DFT-HSE06 gives orthorhombic CsI3Yb in Pnma a calculated band gap of 3.14 eV.
DFT-HSE06 gives rhombohedral GePb4Te5 in R-3m a calculated band gap of 0.97 eV.
DFT-r2SCAN gives PbBiFeS4 in P-1 a calculated band gap of 1.23 eV.
DD-r²SCANH with spin-orbit coupling predicts that LuCuOTe in P4/nmm has a calculated band gap of 2.05 eV.
GW (G0W0@r²SCAN) gives rhombohedral Al2MgSe4 in R-3m a calculated band gap of 2.88 eV.
r²SCANh predicts that orthorhombic Lu2O5Sr2 in Cmcm has a calculated band gap of 4.64 eV.
DFT-PBE predicts that orthorhombic Be2MgRb2S4 in C222 has a calculated band gap of 3.22 eV.
DFT-HSE06 predicts that PtRuTe4 in Pmn21 has a calculated band gap of 0.00 eV.
DFT-HSE06 gives tetragonal Cs2I3 in P4/mmm a calculated band gap of 2.53 eV.
DFT-HSE06 predicts that trigonal CuLuTe2 in P3m1 has a calculated band gap of 1.21 eV.
DFT-r2SCAN gives hexagonal C2CdTi3 in P6_3/mmc a calculated band gap of 0.00 eV.
DFT-r2SCAN predicts that monoclinic AgAs3CrK4 in P2_1/m has a calculated band gap of 0.94 eV.
DFT-HSE06 gives monoclinic BiLi11O8 in C2/c a calculated band gap of 2.76 eV.
DFT-HSE06 predicts that rhombohedral As2K4Na in R-3m has a calculated band gap of 0.35 eV.
DFT-HSE06 gives trigonal MgO6SnTi2 in P-3 a calculated band gap of 2.59 eV.
r²SCAN+U predicts that LiMoO2 in P-1 (no spin) has a calculated band gap of 1.34 eV.
DD-r²SCANH with spin-orbit coupling gives trigonal Bi2BrF6Rb in P-3m1 a calculated band gap of 5.38 eV.
DFT-HSE06 gives trigonal O3RbSeTl in P-3m1 a calculated band gap of 3.81 eV.
DFT-r2SCAN gives ThCoC in P42/mmc a calculated band gap of 0.00 eV.
DFT-r2SCAN gives orthorhombic BH5Mg in I2_12_12_1 a calculated band gap of 5.88 eV.
DFT-r2SCAN predicts that hexagonal Ca3Ni2Y2 in P-6m2 has a calculated band gap of 0.00 eV.
HSEsol predicts that orthorhombic LaSe2Tl in Pmmn has a calculated band gap of 1.52 eV.
DFT-r2SCAN predicts that orthorhombic Cs2Pd3Se4 in Fmmm has a calculated band gap of 1.24 eV.
an optimally tuned hybrid with spin-orbit coupling predicts that cubic HfI6K2 in Fm-3m has a calculated band gap of 3.86 eV.